DFT results

According to PBEsol on HSE06 geometries, a defect pair of a germanium substitutional on aluminum and a titanium substitutional on aluminum in AlN (charge +1, spin 1/2, about Cs symmetry) has a net unpaired spin on all aluminum atoms combined of 0.08 electrons, a net unpaired spin on all germanium atoms combined of 0.02 electrons, a net unpaired spin on all nitrogen atoms combined of 0.12 electrons and a net unpaired spin on all titanium atoms combined of 0.78 electrons.